Simulation summary

According to PBE+D3(BJ), trigonal AlB₅N₅P (P3m1) has a volume of 9.9 Å³/atom.
At the GGA-PBE level, cubic Cr₃Ge (Pm3̄m) (-2.25% biaxial strain in the (111) plane, other dimensions held) shows a density of states within about 0.2 eV of the Fermi level of 1.298 states/eV per atom, a mean Fermi velocity of 2.444 10⁵ m/s, an energy relative to the unstrained cell of 19.16 meV/atom and a mean in-plane stress, positive in tension of -12.21 GPa.
At the GGA-PBE level, monoclinic Cu₂In₂Se₃S (C2) (-0.8% uniaxial strain along [010]) (remark: doubtful) shows a mean transverse strain of 0.341 %.
At the HSE level, rhombohedral In₂GaAlO₆ (R3) shows a calculated smallest direct gap of 3.864 eV.
According to GGA-PBEsol, tetragonal LaYAl₂O₆ (I4̄2m) (-0.5% biaxial strain in the (001) plane) has a volume of 10.4 Å³/atom.
According to PET-OMat-S+D3(BJ) (machine-learned potential), Cu2HgSiTe4 (Ama2) has a transverse speed of sound in a polycrystal of 1.710 km/s and an elastic Debye temperature of 189.4 K.
At the LDA level, cubic BaTaO₃ (Pm3̄m) (+2% biaxial strain in the (111) plane) shows a density of states within about 0.2 eV of the Fermi level of 0.226 states/eV per atom, an energy relative to the unstrained cell of 9.764 meV/atom and a mean in-plane stress, positive in tension of 6.072 GPa.
At the r²SCAN level, hexagonal Sn₂SbI (P6̄m2) (remark: doubtful: differences from other cells or methods may come from unequal k-meshes, smearings or other settings) shows a shear modulus (Hill average) of 15.40 GPa, a Young's modulus (Hill average) of 39.94 GPa, an elastic constant C11 of 46.20 GPa, an elastic constant C12 of 20.37 GPa, an elastic constant C13 of 25.51 GPa and an elastic constant C33 of 65.85 GPa.
At the GGA-PBE level, orthorhombic Pb₂TiSnO₆ (Pmm2) (+1.5% biaxial strain in the (010) plane) shows a mean electron effective mass of 0.66 m_e.
According to GGA-PBEsol, PbCdTe2 (Cm) has a volume of 37.6 Å³/atom.
According to GGA-PBEsol, trigonal ordered Mg₀.₂₅Cd₀.₇₅O (P3m1) has a volume of 15.1 Å³/atom.
According to GGA-PBEsol, WMoO6 (P21) (+2% biaxial strain in the (001) plane, other dimensions held) has a mean distance to the nearest neighbour of 1.793 Å, a shortest distance from O to its first shell of neighbours of 1.731 Å and a longest distance from O to its first shell of neighbours of 2.103 Å.
According to r²SCAN, monoclinic ordered Cd₀.₂₅Zn₀.₇₅O (Pm) has a mean electron effective mass of 0.14 m_e.
At the r²SCAN+D3(BJ) level, 4H-SiC shows a calculated smallest direct gap of 3.804 eV. Measurements on SiC (3C, F-43m) find a smallest direct gap of 5.8 eV (X5v-X1c critical point transition, assigned with band calculation, reflectivity).
According to PBE0, tetragonal ordered HgTe₀.₅S₀.₅ (P4̄m2) has a calculated band gap of 0.55 eV.
At the GGA-PBEsol level, tetragonal ordered In₀.₅Ga₀.₅N (P4̄m2) (+5.4% shear strain between [110] and [001]) shows an energy relative to the unstrained cell of 12.73 meV/atom and a shear stress of 5.672 GPa.
According to GGA-PBE, rutile SnO₂ (+1.5% uniaxial strain along [100], other dimensions held) has a lowest optical phonon at the zone centre (negative if imaginary) of 112.3 cm⁻¹.
At the GGA-PBE level, rutile TiO₂ (P4₂/mnm) (-1.2% uniaxial strain along [001]) shows a calculated smallest direct gap of 1.857 eV. When unstrained TiO2 (rutile, P42/mnm) is measured, the smallest direct gap is 3.2 eV.
At the MACE-MPA-0 (machine-learned potential) level, In2GaSb3 (P-3m1) shows a lowest optical phonon at the zone centre (negative if imaginary) of 47.71 cm⁻¹.
According to PBE+D3(BJ), monoclinic BiVS₄ (P2/m) has a volume of 20.2 Å³/atom.
According to LDA, monoclinic InVTe₄ (P2/m) (+0.75% biaxial strain in the (001) plane) has a density of states within about 0.2 eV of the Fermi level of 0.786 states/eV per atom and a largest spin moment on one atom of 0.000 μB.
At the PBE+D3(BJ) level, β-cristobalite SiO₂ (Fd3̄m) (-2.4% uniaxial strain along [001]) shows an energy relative to the unstrained cell of 2.274 meV/atom and a uniaxial stress, positive in tension of -1.647 GPa.
According to GGA-PBEsol, trigonal Zr₄In₂BO (P3̄m1) (on the lattice of Ti4In2BO) has a mean distance to the nearest neighbour of 2.368 Å and a mean distance from the Zr site to its 3 nearest neighbours of 2.203 Å.
At the GGA-PBE level, rhombohedral Bi₂RuFeO₆ (R3) (+1.2% biaxial strain in the (0001) plane) (remark: not the ground state) shows a density of states within about 0.2 eV of the Fermi level of 0.694 states/eV per atom, a largest spin moment on one atom of 3.463 μB, an energy relative to the unstrained cell of 2.611 meV/atom and a mean in-plane stress, positive in tension of 2.655 GPa.
At the r²SCAN level, ScInN2 (R-3m) (+1.5% uniaxial strain along [0001]) shows a mean electron effective mass of 0.71 m_e.
At the LDA level, Sn2Ge2SeS (P4mm) (remark: doubtful) shows a density of states within about 0.2 eV of the Fermi level of 0.307 states/eV per atom.
At the revPBE+D3(BJ) level, CsCl-type MgAu (+3% biaxial strain in the (111) plane) shows a density of states within about 0.2 eV of the Fermi level of 0.283 states/eV per atom, a mean Fermi velocity of 13.31 10⁵ m/s, an energy relative to the unstrained cell of 18.51 meV/atom and a mean in-plane stress, positive in tension of 5.574 GPa.
At the PBE+D3(BJ) level, tetragonal ordered Cd₀.₅Zn₀.₅Te (P4̄m2) (-1.2% biaxial strain in the (110) plane) shows a calculated band gap of 0.88 eV.
According to rigid-ion Morse (force field), rhombohedral ordered Mg₀.₄Zn₀.₆O (R3m) (-2.25% biaxial strain in the (11-20) plane) has a volume of 11.6 Å³/atom.
According to r²SCAN, IrPt (P4/mmm) has a lowest optical phonon at the zone centre (negative if imaginary) of 138.8 cm⁻¹.
At the r²SCAN+rVV10 level, trigonal WMo₃SeTe₇ (P3m1) (+0.75% biaxial strain in the (0001) plane) shows a volume of 25.3 Å³/atom.
According to GGA-PBE, Pd2Te2SeS (P3m1) (P3m1 order with 25% unlike pairs) (remark: doubtful: it includes the strain energy of another functional's geometry) has a formation energy of -0.20 eV/atom.